{"compound": "4H-CSi", "system": "pair made of a N-for-C substitution and a Cl-for-C substitution, 4H polytype, charge +1, spin 1/2, on the hexagonal site of C and the hexagonal site of C, about C1 symmetry, nucleus: C with 4 Si at 1.87 to 1.89 Å, 4.36 Å from the atom with the most spin", "method": "r²SCAN on HSE06 geometries", "atomic spin population (Voronoi partitioning) [electrons]": 0.013}
{"compound": "MgZn7Se8", "space_group": "F-43m", "system": "Ag on Mg's site, an ordered alloy", "method": "r2SCAN", "Bader charge on Ag for defect charge state q = -1 [e]": 0.28}
{"compound": "an O vacancy near the interface of orthorhombic Hf0.5Zr0.5O2(100) on amorphous SiO2", "system": "3.0 Å into the orthorhombic Hf0.5Zr0.5O2 from interface 1, total charge +2, reaction: H in the O vacancy + H on a nearby anion → the vacancy + H2", "method": "HSE06 + transition-state theory with a kT/h prefactor", "remark": "one path at one site in one model; the reactants have a lower arrangement; not checked against measurements", "decadic logarithm of the forward rate constant in 1/s, corrected for zero-point energy, at 125 °C": 6.7, "decadic logarithm of the forward rate constant in 1/s, corrected for zero-point energy, at 400 °C": 9.5}
{"compound": "Sn_3/β-Si₃N₄(10-10), NH₂ density 4.5 nm⁻², NH density 4.5 nm⁻²", "system": "minimum-energy configuration found, non-reacted with the surface", "method": "PBEsol", "remark": "the same calculation in r2SCAN+rVV10 missed its lab check; may include a change of the surface itself", "binding energy per atom relative to isolated adatoms (positive = bound) [eV]": 1.05, "binding energy of one atom to the rest of the adsorbed cluster, relative to an isolated adatom (positive if bound) [eV]": 1.40}
{"compound": "HfZrO4", "space_group": "Pc", "system": "Ga on Hf's site next to Ti on Hf's site, polar orthorhombic phase, Hf and Zr in alternate (001) planes, charge 0, spin 1/2, about C1 symmetry, nucleus: O with 1 Ti at 1.85 Å and 1 Zr at 2.18 Å, with the most spin", "method": "r²SCAN on HSE06 geometries", "remark": "a lower, rearranged state exists", "e²qQ/h for ¹⁷O [MHz]": -7.29, "atomic spin population (Voronoi partitioning) [electrons]": 0.488}
{"compound": "single Mn adatom on the Ni(100) surface", "method": "RPBE", "remark": "the same calculation in r2SCAN+rVV10 missed its lab check on barriers", "lowest hopping diffusion barrier [eV]": 0.463}
{"compound": "shorted MIM capacitor with a wurtzite AlN(0001) dielectric and Pt(111) electrodes", "system": "8 cation planes thick, fcc Pt strained to fit the film, abrupt single-domain model, with 1/3 H added for each outermost cation at its top interface, polarized toward the top interface", "method": "r²SCAN+rVV10", "remark": "the same calculation in HSE06 missed its lab check; an electrode reconstructed", "Φ_n (P pointing away from the interface) [eV]": 3.49, "electron barrier Φ_e at the interface with positive bound polarization charge [eV]": 3.37, "hole injection barrier at the electrode from which the polarization points away [eV]": 1.42, "depth of the valence-band maximum below the electrode Fermi level (P toward the interface) [eV]": 1.54}
{"compound": "amorphous Ga-Zn oxide (Ga:Zn = 2:1)", "system": "O atom (bonded to 1 Ga and 2 Zn; 2.84 Å from the defect) at an O vacancy (charge +2; the missing O was bonded to 2 Ga and 1 Zn; nearest metals Zn at 2.2 Å, Ga at 2.9 Å, Ga at 3.4 Å, Ga at 3.4 Å and Zn at 3.4 Å)", "method": "LAK on r²SCAN geometries", "remark": "such values missed their lab check; a learned potential made the glass; includes a lasting rearrangement of the glass", "¹⁷O C_Q [MHz]": 4.07}
{"compound": "reaction Ir(CH2CHCHCH2)(Cp)* → Ir(CH2CHCHCH2)* + (Cp)* on Ir(100)", "method": "optB88-vdW//rev-vdW-DF2", "remark": "the same calculation in rev-vdW-DF2 missed its lab check; no saddle was found on the path", "ΔE_max of the proposed path vs. adsorbed reactant [eV]": 0.24, "barrier along the proposed path, relative to the gas-phase reactant [eV]": -1.19}
{"compound": "diffusion of nitrogen atoms along the Σ9 coincidence-site-lattice symmetric tilt boundary (114)[1-10] in fcc rhodium", "method": "r2SCAN", "remark": "this method missed its lab check", "segregation energy relative to the most stable site in bulk Rh (negative = favourable) [eV]": -1.24}
{"compound": "α-cristobalite SiO2(101) with 2.4 OSiMe3 and 2.4 OH per nm²", "system": "C atom (in a molecule with no bond to the surface; bonded to 3 H and N; C-N 1.46 Å) of intact adsorbed Sn(NMe2)4, coverage 0.61 per nm²", "method": "PBEsol ΔSCF on r²SCAN+rVV10 geometries", "remark": "its lab check passed, but had no case like this; one of several forms of this termination; at best metastable, as a reacted form is lower", "E_B(C 1s) (adsorbate-free surface E_vac = 0, calibrated to one experimental line) [eV]": 289.69}
{"compound": "wurtzite AlN (0001) slab model (space group P63mc, 6 cation layers, no substrate)", "system": "2×2 slab, positive and negative faces covered with OH⁻ and H⁺, respectively, at 4 per 33 Å² each", "method": "LDA on r²SCAN+rVV10 geometries", "remark": "not checked against measurements; unsure, as the film's gap is nearly or fully closed in r2SCAN+rVV10; includes the effect of the field from its faces' net charge; the bare film is only metastable", "reaction energy relative to the bare film per pair of charges added to the surfaces, with uptake of H₂O (negative if favorable) [eV]": -4.356}
{"compound": "antipolar orthorhombic (Pbca) HfO2 with La on 12.5% of the cation sites and compensating vacancies on 3.12% of the O sites, with the dopants filling adjacent cation planes in turn, normal to the polar phase's c axis", "system": "stress-free, Hf28La4O62 cell", "method": "r²SCAN+rVV10", "ECN of La": 7.1, "mean bond length of lanthanum atoms [Å]": 2.429, "ECN of Hf": 6.5, "mean bond length of hafnium atoms [Å]": 2.128, "ECN of O": 3.3, "mean bond length of oxygen atoms [Å]": 2.141}
{"compound": "gas-phase dissociative electron attachment e⁻ + P(SiMe3)Cl2 → PCl2⁻ + SiMe3", "method": "B2GP-PLYP-D3(BJ)//ωB97X-D3(BJ)", "remark": "not checked against measurements", "thermochemical reaction threshold ΔE(0 K) [eV]": 1.37}
{"compound": "alpha-Al₂O₃", "space_group": "R-3c", "system": "interstitial Ta, charge -1, spin 1, about C1 symmetry, nucleus: Al with 3 O at 1.78 to 1.90 Å, 2.61 Å from the atom with the most spin", "method": "PBEsol on HSE06 geometries", "remark": "this charge is never the stable one; the ground state is unsure", "²⁷Al quadrupolar coupling constant [MHz]": -11.5, "atomic spin population (Voronoi partitioning) [electrons]": 0.099}
{"compound": "otherwise bare InN(11-20)", "system": "reaction H2(g) + CH3* → H* + CH4(g) (exchange with a surface group; the molecule's H atom bonds to the surface group's C atom, and the rest of the molecule stays on the surface) at a surface In atom, H on an adjacent N, 1.40 nm² surface cell", "method": "HSE06-D3(BJ)//r²SCAN+rVV10", "remark": "not checked against measurements", "activation barrier from the adsorbed state [eV]": 1.27, "apparent barrier referenced to separated reactants [eV]": 1.11, "reverse activation energy from the adsorbed products [eV]": 1.38, "overall energy barrier including desorption (largest rise from any state to a later one) [eV]": 1.27}
{"compound": "H₂* → 2 H* on aluminum/cobalt-terminated CoAl(110) precovered with 7.7 chlorine atoms per square nanometre", "system": "simulation cell of 0.91 nm² in the surface plane", "method": "RPBE//rev-vdW-DF2", "remark": "not checked against measurements; it may split as it lands", "energy of reaction with all species adsorbed separately [eV]": -0.71}
{"compound": "H_i near the interface between amorphous SiO₂ and β-Ga₂O₃(010)", "system": "2.1 Å into the β-Ga2O3 from interface 2, bonded to 1 O at charge +1, bonded to 1 O at charge -1, Fermi level at the VBM of β-Ga2O3, against H2 molecules", "method": "HISS", "remark": "one site in one model; not checked against measurements", "ΔH_f (q = +1) [eV]": -4.92}
{"compound": "GaN(10-10), with one NH2 on each top Ga and one H on each top N", "system": "N atom (in H3N2; bonded to 2 H and N; accepting an H bond from N, donating an H bond to N) of the adsorbed product of the step NH2* + N2H4 → NHNH2* + NH3, coverage 1.01 per nm²", "method": "HSE06 ΔSCF on r²SCAN+rVV10 geometries", "remark": "not checked against measurements; the product may have lower forms", "chemical shift ΔE_b of the nitrogen 1s binding energy relative to nitrogen bonded to 2 hydrogen atoms and to nitrogen in N₂H₄ vapour [eV]": -2.10}
{"compound": "transition state in the aqueous cleavage of the Sc-O bond of Sc(OH)2(H2O)-OSi(OH)3 (a cluster model of a silicate of Sc) by OH⁻", "system": "3 further explicit waters, etchant at 1 mol/L, hydrolysis; at this point: Sc-O breaks", "method": "B3LYP-D4/C-PCM", "Sc–O(leaving group) distance [Å]": 3.005, "unsigned wavenumber of the imaginary mode [cm⁻¹]": 79}
{"compound": "thermal atomic layer deposition of tungsten on tungsten (110) by alternating exposures to first W((CH₃)₃CN)2(N(CH₃)₂)2 and then SiH₄", "system": "doses: 10 Pa for 2 s then 100 Pa for 10 s, with 5 s purges", "method": "a mean-field microkinetic model on optB88-vdW//rev-vdW-DF2 (worse than guessing on published processes)", "remark": "this model missed its lab check; the model has no sink for the precursor's carbon, so any that stays limits growth; no growth of W, with solid Si3N4 favoured; that may be false, as this functional puts deposition too far uphill", "net W gain per ALD cycle at a substrate temperature of 100 °C [atoms/nm²]": 0.00, "net W gain per ALD cycle at a substrate temperature of 300 °C [atoms/nm²]": 0.00}
{"compound": "decomposition of adsorbed Al(CH₃)₃ to adsorbed Al(CH₃)₂ and CH₃ over the ruthenium (10-15) surface with 7.4 preadsorbed CH₃ per square nanometer", "system": "simulation cell of 1.35 nm² in the surface plane", "method": "harmonic transition-state theory on optB88-vdW//rev-vdW-DF2", "remark": "the same calculation in rev-vdW-DF2 missed its lab check on clean surfaces' barriers; the layer rearranges into a higher form than its reference, and a lower one may exist; any barrier to entering the layer is left out; may be too fast, as any rise to the separated fragments isn't counted", "log10(s_r) at 300 °C, with s_r the reactive sticking coefficient without blocking by the layer": -0.7}
{"compound": "bilayer of BiTeI (Te-Bi-I from the bottom) in AbC BaC stacking", "system": "bottom-up stacking notation, uppercase anions", "method": "HSE06 on r²SCAN+rVV10 geometries", "remark": "not checked against measurements", "VBM relative to the vacuum level above (at 0.24 of the way from Γ to K) [eV]": -6.372, "layer-projected weight of the valence band maximum (VBM) on layer 1 from the bottom [%]": 7, "layer-projected weight of the valence band maximum (VBM) on layer 2 from the bottom [%]": 93, "conduction band edge at Γ with respect to the vacuum level above the slab [eV]": -4.717, "layer 1 contribution to the CBM (layers counted from the bottom) [%]": 91, "layer 2 contribution to the CBM (layers counted from the bottom) [%]": 9}
{"compound": "OsSi", "space_group": "Pm-3m", "system": "free-standing 0.44 nm thick (100) film, conduction along [011] at 300 K, 3 layers of atoms, each face ending in silicon", "method": "PBEsol on rescaled r²SCAN geometries", "remark": "not checked against measurements", "conductance per unit width in the ballistic limit [G₀/nm]": 4.82, "area-specific ballistic conductance G_bal/A [×10¹⁵ S/m²]": 0.847, "ratio of ballistic conductance per cross-sectional area to that of the bulk": 1.80, "σ/σ_bulk in the constant relaxation time approximation with τ = τ_bulk": 0.977}